DFT results

Formula; Symmetry; Case; Functional; Remark; Net spin on all the N atoms [electrons]; Net spin on all the O atoms [electrons]; Net spin on all the Zr atoms [electrons]
monoclinic O2Zr; No. 14; nitrogen-nitrogen pair (N(O)–N(O)), charge +2, spin 1, on the O site with 3 Zr at a mean 2.09 Å and the O site with 3 Zr at a mean 2.09 Å, about C1 symmetry; r²SCAN on HSE06 geometries; the ground state is unsure; 1.54; 0.22; 0.24